DFT results

Task: estimate the DFT-r2SCAN result for Hf7AlC2N2 (space group Pmm2, orthorhombic) (12 GPa).
Answer: maximum distance from Hf to its first-shell neighbors 2.328 Å and (V − V_0)/V_0 -5.434 %

Q: What does DFT-r2SCAN give for cesium hexafluoroosmate(V) (space group R-3m, rhombohedral) (+0.5% [1-100] uniaxial strain)?
A: The volume per atom is 18.4 Å3/atom.

Q: What does DFT-r2SCAN give for TaCoPt2Al4 (space group P4/mmm, tetragonal)?
A: The net magnetization is 0.15 Bohr magnetons per atom.

Task: estimate the DFT-r2SCAN result for Zr2GeC MAX phase.
Answer: a-axis lattice constant 3.342 Å, lattice parameter c 13.69 Å, density ρ 6.696 g/cc, avg. NN distance r_NN 2.456 Å, shortest bond length from C to its first coordination sphere 2.312 Å and maximum distance from C to its first-shell neighbors 2.312 Å

Q: What does DFT-r2SCAN give for Nb5W4Co (space group P4/mmm) (remark: not the ground state; doubtful)?
A: The D(E) averaged from about 0.2 eV below to about 0.2 eV above E_F is 0.716 states/eV per atom.

Q: What does DFT-r2SCAN give for AgAu3Ga4O8 (space group R-3m, rhombohedral)?
A: The m_e* is 0.51 m₀.

Q: What does TASK give for In2CuVS4 (space group Amm2, orthorhombic)?
A: The net magnetization is 0.25 Bohr magnetons per atom.

Q: What does HISS give for RhAu3Cu4 (space group I4/mmm)?
A: The volume per atom is 14.2 Å3/atom.

Q: What does MACE-MPA-0 (machine-learned potential) give for TiV5Cr2 (space group I4/mmm, tetragonal)?
A: The softest optical mode frequency at q = 0 (negative if unstable) is 153.5 cm-1.

Task: estimate the TASK result for CuPbF6 (space group P-31c, trigonal).
Answer: net magnetization 0.12 Bohr magnetons per atom

Q: What does WC give for Ca3Cd2Ge4 (space group C2/m, monoclinic)?
A: The E_f is -0.53 eV atom⁻¹.

Task: estimate the PET-OMat-S (machine-learned potential) result for IrNiSi (space group P4/nmm, tetragonal).
Answer: E_f -0.49 eV atom⁻¹

Task: estimate the HISS result for FeCo4Pt (space group P6/mmm, hexagonal) ([0001], [11-20] shear strain component = +1.5%).
Answer: net magnetization 1.86 Bohr magnetons per atom

Q: What does GFN1-xTB (tight binding) give for Nb3SnS5Se3 (space group P3m1, trigonal) (2 GPa)?
A: The calculated band gap is 0.00 eV.

Q: What does DFT-HSE06 give for Ba2AuO2F (space group R-3m)?
A: The volume per atom is 22.7 Å3/atom.

Q: What does r2SCAN+D3(BJ) give for AsOF (space group Cc) (at 4 GPa) (remark: doubtful)?
A: The hole conductivity effective mass (directional harmonic mean) is 1.688 m₀.

Q: What does r2SCAN+D3(BJ) give for Mo2ReS4Se2 (space group Cm, monoclinic)?
A: The shortest bond length from Mo to its first coordination sphere is 2.381 Å and the maximum distance from Mo to its first-shell neighbors is 2.531 Å.

Q: What does DFT-PBEsol give for PbCd4Se5 (space group R3m, rhombohedral)?
A: The calculated minimum direct band gap is 0.869 eV.

Task: estimate the r2SCAN+D3(BJ) result for Mg8SeTe7 (space group Fmm2, orthorhombic) (+1.5% equibiaxial strain in (100)).
Answer: calculated band gap 2.76 eV

Q: What does DFT-PBEsol give for FrCu3S2 (space group P-3m1, trigonal)?
A: The a-axis lattice constant is 5.281 Å, the lattice parameter c is 6.741 Å, the density ρ is 4.873 g/cc and the avg. NN distance r_NN is 2.388 Å.

Q: What does Stillinger-Weber (force field) give for CdZn4SSe4 (space group I-4m2)?
A: The bulk elastic modulus is 67 GPa.

Task: estimate the GW (G0W0@HSE06) result for BaPbCl4 (space group P4/mmm, tetragonal).
Answer: calculated band gap 5.33 eV

Task: estimate the rVV10 result for NbSSe (space group R3m, rhombohedral).
Answer: D(E) averaged from about 0.2 eV below to about 0.2 eV above E_F 1.014 states/eV per atom, modulus of rigidity (Hill average) 22.59 GPa, Young's modulus E in the Hill approximation 58.54 GPa, C11 149.8 GPa, C12 52.40 GPa and C13 12.44 GPa

Q: What does PET-OMat-S (machine-learned potential) give for UMo6S8 (space group R-3, rhombohedral)?
A: The C44 is 66.78 GPa, the polycrystalline Poisson's ratio ν (Hill average) is 0.241, the aggregate compressional wave velocity V_P is 4.980 km/s, the polycrystalline transverse sound velocity is 2.909 km/s and the elastic Debye temperature θ_D is 366.5 K.